Ti4FeCo3 in P4/mmm by SevenNet-0 (machine-learned potential) -> shear modulus (Hill average) 39.31 GPa, Young's modulus (Hill average) 109.9 GPa, elastic constant C11 218.4 GPa, elastic constant C12 158.6 GPa, elastic constant C13 160.2 GPa, elastic constant C33 222.7 GPa
Ga₅AlN₃As₃ in P3m1, trigonal by SevenNet-0 (machine-learned potential) -> shear modulus (Hill average) 17.98 GPa, Young's modulus (Hill average) 48.83 GPa, elastic constant C11 75.51 GPa, elastic constant C12 52.78 GPa, elastic constant C13 40.64 GPa, elastic constant C33 97.55 GPa